DFT results

| crystal | theory | d_min(adatom–Nb) at the saddle point of the lowest-energy hopping path [angstrom] | adatom z coordinate at the saddle point of the easiest hop, with the clean surface's topmost atom at z = 0 [angstrom] | Bader charge at the transition state of the lowest-barrier hop [e] | adatom spin moment magnitude (Hirshfeld) at the lowest-barrier hopping saddle point [Bohr magnetons] |
|---|---|---|---|---|---|
| lone Bi ad-atom on Nb(110) | r2SCAN+rVV10 | 2.84 | 2.29 | -0.57 | 0.00 |